DFT results

NbIr3 (311) surface (Pm-3m), 4.7 Å slab; DFT (r2SCAN); work function: 4.85 eV
NiAs-type CoSb, point defect Bi_Sb, 1 of 16 replaced; DFT-PBEsol; ΔE_sub: 0.82 eV
Fe6Ga2Al (C2/m); SevenNet-l3i5 (machine-learned potential) (remark: without LO-TO splitting); maximum zone-center phonon frequency (no LO-TO splitting): 303 cm^-1
KAlC2O6 (R-3); DFT (LDA) (remark: doubtful: it includes the strain energy of another functional's geometry); heat of formation: -2.21 eV atom⁻¹
Ta2VC2 (11-20) surface (R-3m), 9.2 Å slab; hybrid DFT (HSE06); calculated band gap: 0.00 eV
Ta2W3C5 (P-6m2), point defect V_Ta^0, 40-atom cell, μi = μi(pure element); DFT-PBEsol; defect formation energy: 4.86 eV
Ca2CdAsBi (Cmc2_1); DFT (LDA); calculated band gap: 0.42 eV
HfTi6SiC4 (P-6m2); SCAN+rVV10; density of states within about 0.4 eV of the Fermi energy: 0.439 states/eV per atom